Simulation summary

RPBE run on OH adsorbed on Pt(111), with a quarter layer of O in fcc hollows (2×2), coverage 0.94 per nm², intact finished: shortest adsorbate–surface O–Pt distance = 2.00 Å